Calculated properties

## cubic Pd7Zr in Fm-3m, at 3 GPa
SevenNet-l3i5 (machine-learned potential) results
shear modulus (Hill average): 60.12 GPa
Young's modulus (Hill average): 163.9 GPa
elastic constant C11: 243.9 GPa
elastic constant C12: 176.6 GPa
elastic constant C44: 88.65 GPa
Poisson's ratio (Hill average): 0.363

## PdNiSi in P4/nmm
SevenNet-l3i5 (machine-learned potential) results
shear modulus (Hill average): 44.86 GPa
Young's modulus (Hill average): 125.3 GPa
elastic constant C11: 240.1 GPa
elastic constant C12: 179.2 GPa
elastic constant C13: 169.0 GPa
elastic constant C33: 313.8 GPa

## tetragonal Ir2Zr2La in I4/mmm
PET-OMat-S (machine-learned potential) results
shear modulus (Hill average): 29.30 GPa
Young's modulus (Hill average): 81.30 GPa
elastic constant C11: 179.5 GPa
elastic constant C12: 96.79 GPa
elastic constant C13: 92.60 GPa
elastic constant C33: 162.4 GPa

## Ni3Ag2IrCu9 in Cm
PET-OMat-S (machine-learned potential) results
shear modulus (Hill average): 55.23 GPa
Young's modulus (Hill average): 147.7 GPa
Poisson's ratio (Hill average): 0.337
longitudinal speed of sound in a polycrystal: 4.725 km/s
transverse speed of sound in a polycrystal: 2.345 km/s
elastic Debye temperature: 335.5 K

## RbIrAsO6 in P312
MACE-MPA-0 (machine-learned potential) results
shear modulus (Hill average): 14.77 GPa
Young's modulus (Hill average): 39.84 GPa
elastic constant C11: 116.8 GPa
elastic constant C12: 73.19 GPa
elastic constant C13: 19.19 GPa
elastic constant C33: 35.87 GPa

## VSe in Cmcm
MACE-MPA-0 (machine-learned potential) results
remark: doubtful
shear modulus (Hill average): 23.75 GPa
Young's modulus (Hill average): 64.74 GPa
Poisson's ratio (Hill average): 0.363
longitudinal speed of sound in a polycrystal: 4.285 km/s
transverse speed of sound in a polycrystal: 1.987 km/s
elastic Debye temperature: 254.6 K

## MnAu6Cd in C2/m
MACE-MPA-0 (machine-learned potential) results
shear modulus (Hill average): 25.60 GPa
Young's modulus (Hill average): 71.58 GPa
Poisson's ratio (Hill average): 0.398
longitudinal speed of sound in a polycrystal: 3.116 km/s
transverse speed of sound in a polycrystal: 1.284 km/s
elastic Debye temperature: 165.0 K

## Mg2AuCu3 in R-3m
PET-OMat-S (machine-learned potential) results
shear modulus (Hill average): 33.35 GPa
Young's modulus (Hill average): 89.15 GPa
elastic constant C11: 139.2 GPa
elastic constant C12: 68.37 GPa
elastic constant C13: 63.55 GPa
elastic constant C33: 149.0 GPa

## CsKOsO4 in I-4, on the lattice of CsRbOsO4
DFT-PBEsol results
shear modulus (Hill average): 4.45 GPa
Young's modulus (Hill average): 11.96 GPa
elastic constant C11: 24.40 GPa
elastic constant C12: 8.20 GPa
elastic constant C13: 8.24 GPa

## orthorhombic GaAg5Mn2 in Pbam
PET-OMat-S (machine-learned potential) results
remark: not the ground state
shear modulus (Hill average): 24.87 GPa
Young's modulus (Hill average): 68.05 GPa
Poisson's ratio (Hill average): 0.368
longitudinal speed of sound in a polycrystal: 3.688 km/s
transverse speed of sound in a polycrystal: 1.685 km/s
elastic Debye temperature: 219.8 K

## trigonal PtFe2Mn3 in P3m1
PET-OMat-S (machine-learned potential) results
remark: not the ground state
shear modulus (Hill average): 108.1 GPa
Young's modulus (Hill average): 256.6 GPa
elastic constant C11: 338.2 GPa
elastic constant C12: 94.42 GPa
elastic constant C13: 19.32 GPa
elastic constant C33: 300.5 GPa

## orthorhombic PbCu2Te3 in Imm2
PET-OMat-S (machine-learned potential) results
shear modulus (Hill average): 10.76 GPa
Young's modulus (Hill average): 29.78 GPa
Poisson's ratio (Hill average): 0.384
longitudinal speed of sound in a polycrystal: 2.952 km/s
transverse speed of sound in a polycrystal: 1.283 km/s
elastic Debye temperature: 138.3 K